{"formula": "diamond cubic silicon", "sg": "Fd-3m", "case": "hydrogen at an interstitial site (Hᵢ), in the q = -1 charge state", "xc": "r2SCAN", "nearest-neighbor H–Si distance [Å]": 1.71, "H–Si stretching force constant for the nearest Si atom [eV/Å²]": 1.8, "H–Si distance (2nd to 4th nearest Si atoms) [Å]": 2.48, "H–Si stretching force constant for the 2nd to 4th nearest Si atoms [eV/Å²]": -0.7, "distance from H to each of its 5th through 7th closest Si neighbors [Å]": 2.61, "H–Si stretching force constant for the 5th to 7th nearest Si atoms [eV/Å²]": 0.9}
{"formula": "zinc-blende Ge₀.₅Si₀.₅", "case": "hydrogen at an interstitial site (Hᵢ), ordered structure, -1 charge state", "xc": "r2SCAN", "nearest-neighbor H–Si distance [Å]": 1.62, "H–Si stretching force constant for the nearest Si atom [eV/Å²]": 5.2, "H–Si distance (2nd to 4th nearest Si atoms) [Å]": 2.54, "H–Si stretching force constant for the 2nd to 4th nearest Si atoms [eV/Å²]": -0.6, "H–Ge distance to the 3 nearest Ge neighbors [Å]": 2.68, "stretching force constant between hydrogen and each of its 3 nearest germanium atoms [eV/Å²]": 1.1}